Crystal; Symmetry; Functional; Result
Sn2ZnIrSr; P4/nmm; DFT-r2SCAN; "mean Bader atomic volume of strontium 19.5 Å³; mean Bader atomic volume of iridium 27.9 Å³; mean Bader atomic volume of zinc 19.9 Å³; mean Bader atomic volume of tin 24.7 Å³"
MoNbSr2O6; C2/m; r2SCAN+U shifted to the HSE06 gap; "theoretical offset of the absorption onset above the band gap 0.96 eV; threshold energy for direct absorption of 10 per micrometer 2.50 eV; direct-transition absorption coefficient α(589 nm) 0.080 per μm; photovoltaic efficiency limit of a 0.5 μm film from direct optical transitions 8.7 %"
PdBaCl6; C2/c; r2SCAN+rVV10; "NN Pd–Cl separation 2.33 Å; NN Ba–Cl separation 3.16 Å"
ordered CoIn0.2Ga0.8; P4/mmm; DFT-r2SCAN; "elastic constant C11 244 GPa; elastic constant C12 109 GPa; elastic constant C13 116 GPa; elastic constant C33 255 GPa; elastic constant C44 107 GPa; elastic constant C66 106 GPa"